crystal	case	functional	Au-Cl distance [Å]	Au-P distance [Å]	Cl-Au-P angle [degrees]
gaseous AuCl(PH3)⁺	doublet, cation of: chloro(phosphine)gold	ωB97X-D3(BJ)	2.270	2.296	179
gaseous AuCl(PF3)	name: chloro(trifluorophosphine)gold	ωB97X-D3(BJ)	2.251	2.174	180
gaseous AuCl(PMe3)⁺	doublet, cation of: chloro(trimethylphosphine)gold	ωB97X-D3(BJ)	2.237	2.278	138